First-principles data

PBEsol run on ordered Sn₀.₅Si₀.₁₂₅Ge₀.₃₇₅ (Cm, #8), (001)-plane biaxial strain: +1.5% finished: volume = 28.6 Å³/atom